First-principles data

Mg2CdZnO4 (P4mm), (110) surface, 8.9 Å film
functional: GGA-PBE
E$_{vac}$ − E$_{CBM}$: 3.8 eV

orthorhombic ordered Sn$_{0.5}$Ge$_{0.5}$O$_{2}$ (Cmmm), (1 0 0)-oriented surface, t$_{film}$ = 12.9 Å
functional: revTPSS
E$_{vac}$ − E$_{CBM}$: 7.1 eV

ZrOSe (P213), (001) surface, 5.8 Å film
functional: r²SCAN
E$_{vac}$ − E$_{CBM}$: 3.3 eV

wurtzite ZnSe (P63mc), (11-20) surface, 8.1 Å film
functional: GGA-PBE
E$_{vac}$ − E$_{CBM}$: 3.8 eV
expt.: ZnSe (F-43m): electron affinity 4.09 eV (300 K)

SnO2 (P3121), (0001) surface, 10.4 Å film
functional: r²SCAN
E$_{vac}$ − E$_{CBM}$: 5.4 eV
expt.: SnO2 (P42/mnm): electron affinity 4.5 eV

Sb$_{3}$GaS$_{4}$Te$_{2}$, 2D sheet
functional: r2SCAN+D3(BJ)
remark: doubtful
E$_{vac}$ − E$_{CBM}$: 4.3 eV

monoclinic BiSbSeTe$_{2}$ (C2/m), 2D sheet, 2-layer
functional: PBEsol+D3(BJ)
E$_{vac}$ − E$_{CBM}$: 4.4 eV

trigonal GaAlNP (P3m1), (11$\bar{2}$0)-oriented surface, t$_{film}$ = 10.6 Å
functional: RPBE
E$_{vac}$ − E$_{CBM}$: 4.3 eV

rhombohedral In$_{4}$NP$_{2}$As (R3m), (11$\bar{2}$0)-oriented surface, t$_{film}$ = 10.2 Å
functional: GGA-PBE
E$_{vac}$ − E$_{CBM}$: 4.6 eV

rhombohedral BaYbPBr (R3m), (11$\bar{2}$0)-oriented surface, t$_{film}$ = 6.7 Å
functional: GGA-PBE
remark: 4f levels left out
E$_{vac}$ − E$_{CBM}$: 2.4 eV

monoclinic ordered W$_{0.5}$Mo$_{0.5}$Se$_{2}$ (Cm), 2D sheet, 2-layer
functional: PBE0@PBE
remark: doubtful
E$_{vac}$ − E$_{CBM}$: 3.2 eV

tetragonal Mg$_{2}$SnSiN$_{4}$ (I$\bar{4}$), (1 0 0)-oriented surface, t$_{film}$ = 9.4 Å
functional: GGA-PBEsol
E$_{vac}$ − E$_{CBM}$: 5.1 eV

tetragonal BaCdSbF (P4/nmm), (1 0 0)-oriented surface, t$_{film}$ = 9.3 Å
functional: PBE+D3(BJ)
E$_{vac}$ − E$_{CBM}$: 2.4 eV

Ga$_{2}$Se$_{3}$, thin (010)-oriented layer, approximately 12 Å thick
functional: GGA-PBEsol
E$_{vac}$ − E$_{CBM}$: 4.2 eV

rhombohedral Sn$_{4}$GeSeTe$_{4}$ (R3m), (11$\bar{2}$0)-oriented surface, t$_{film}$ = 4.3 Å
functional: GGA-PBEsol
E$_{vac}$ − E$_{CBM}$: 3.9 eV

rhombohedral PbBr$_{2}$ (R$\bar{3}$m), 2D sheet, 3-layer
functional: LDA
E$_{vac}$ − E$_{CBM}$: 4.7 eV